* CaIrSn intermetallic (#129), -1.5% equibiaxial strain in (001): PET-OMat-S (machine-learned potential) strain energy E_s 4.964 meV/atom, average in-plane stress (tensile positive) -2.243 GPa
* LaInN (lanthanum indium nitride) (#129): hybrid DFT (HSE06) (remark: without LO-TO splitting) ω_max(Γ) 491 cm^-1
* MgCu2SiSe4 (Pmn21), +2.4% uniaxial strain along [010]: DFT (r2SCAN) (remark: doubtful) orientationally averaged electronic relative permittivity ε_r,∞ 7.051, n_∞ (orientational average) 2.655
* InGa₂Al₂N₅ (indium gallium aluminum nitride) (#160): B1WC calculated E_gap 2.00 eV
* Ta₄Nb₄NiPd₃ intermetallic (#107): DFT (PBEsol) cell volume per atom 16.2 Å3/atom
* TiTa₃Si₂ (titanium tantalum silicide) (#42), ε_biax = +1.5% in the (001) plane, all other strains zero: PBEsol+DMFT largest long-lived d-shell local moment in the paramagnetic state 0.124 μ_B, highest instantaneous on-site magnetic moment of the d electrons 1.609 μ_B, quasi-particle mass in units of the bare band mass 1.046
* VRh intermetallic (#10): DFT (PBEsol) density of states within about 0.2 eV of the Fermi energy 0.735 states/eV per atom, Voigt–Reuss–Hill shear modulus 106.2 GPa, VRH Young's modulus 280.0 GPa, polycrystalline Poisson's ratio ν (Hill average) 0.318, polycrystalline longitudinal sound velocity 6.412 km/s, polycrystalline shear wave velocity 3.309 km/s
* AuNaICl (#160): DFT (r2SCAN) low-frequency dielectric constant 4.5
* CaPtAuIn intermetallic (#160): AM05 formation energy from the elements -0.58 eV/atom
* Zr₂Ti₃VO₂ (zirconium titanium vanadium oxide) (#44): DFT (r2SCAN) formation energy from the elements -1.46 eV/atom
* Ga₂Sb₂SeSTe₄ (#10): rev-vdW-DF2 (remark: doubtful) density of states within about 0.2 eV of the Fermi energy 0.422 states/eV per atom
* Ag₄HF₃ (#221): DFT (PBEsol) (remark: without LO-TO splitting) ω_max(Γ) 274 cm^-1
* Ge₃SnTe₄ (#121), lattice fixed to that of Cd₃SnTe₄: DFT (PBEsol) (remark: without LO-TO splitting) ω_max(Γ) 143 cm^-1
* Al₂La₂SeS₃ (#8): DD-r²SCANH calculated E_gap 0.84 eV
* WCoAl5 (P4/mmm): DFT (PBEsol) (remark: without LO-TO splitting) ω_max(Γ) 388 cm^-1
* FeB2 (P63/mmc): hybrid DFT (HSE06) (remark: without LO-TO splitting) ω_max(Γ) 773 cm^-1
* RbLiO6 (C2/m): DFT (PBEsol) lowest zone-center optical phonon frequency (negative if imaginary) -199.5 cm^-1
* Hg₃Zn₂Se₅ (mercury zinc selenide) (#160): DFT (PBEsol) (remark: without LO-TO splitting) ω_max(Γ) 220 cm^-1
* AgCd₂GaTe₄ (silver cadmium gallium telluride) (#31): SG4 cell volume per atom 32.0 Å3/atom
* ilmenite TiNiO₃ (#148), -1.5% axial strain along [0001] at fixed cross-section: rigid-ion Morse (force field) (remark: not the ground state) lowest zone-center optical phonon frequency (negative if imaginary) 172.3 cm^-1
* Ta₃W₂Ru intermetallic (#123): DFT (PBEsol) elastic constant C33 440.9 GPa, elastic constant C44 87.42 GPa, intraband plasma frequency ω_p (isotropic average) 5.373 eV, in-plane Drude plasma frequency 5.567 eV, c-axis Drude plasma frequency 4.963 eV, ⟨ρλ⟩ (orientational average) 10.82 10⁻¹⁶ Ω m²
* Fe₄CoNiB₄ (iron cobalt nickel boride) (#12): r²SCAN+rVV10 calculated E_gap 0.00 eV
* CoPtCu₁₀ intermetallic (#12), external pressure of 6 GPa: EAM (force field) lowest zone-center optical phonon frequency (negative if imaginary) 95.04 cm^-1
* NbGa₃ intermetallic (#139), -0.8% strain applied along the [001] axis: DFT (PBEsol) lowest zone-center optical phonon frequency (negative if imaginary) 92.72 cm^-1, phonon-limited basal-plane resistivity at 300 K 23.86 μΩ cm, phonon-limited resistivity along the c axis at 300 K 24.12 μΩ cm, λ 0.121, electron mean free path at 300 K 25.81 nm